Calculated properties

| formula | symmetry | case | method | formation energy from the elements [eV atom⁻¹] | measured |
|---|---|---|---|---|---|
| tetragonal YCo₂S | P4mm | non-spin-polarized | r²SCAN | -0.6 | - |
| Li3VO4 | Pmn21 | - | PBE | -2.4 | - |
| orthorhombic GeNCl | Pca2₁ | - | rev-vdW-DF2 | -0.5 | - |
| rhombohedral Cu₃ScS₄ | R3m | - | r²SCAN | -0.8 | - |
| NaMgH2 | P4/mmm | - | r²SCAN | -0.1 | - |
| Sr2Mn2O5 | Pbam | - | r2SCAN+U | -2.6 | - |
| rhombohedral Cu₅Ga₃O₈ | R3̄m | - | r²SCAN | -1.3 | - |
| orthorhombic NaC₄ | Cmcm | non-spin-polarized | r2SCAN+rVV10 | 0.1 | - |
| rhombohedral SrSnN₂ | R3̄m | - | r2SCAN+rVV10 | -0.5 | - |
| cubic HoIr | Pm3̄m | - | PBE | -0.8 | formation enthalpy -161 kJ/mol (298 K, high temperature calorimetry) |
| Li11Mn5SbO18 | Cc | - | r2SCAN+U | -2.1 | - |
| hexagonal Ba₂Pt₉B₆ | P6/mmm | - | r²SCAN | -0.5 | - |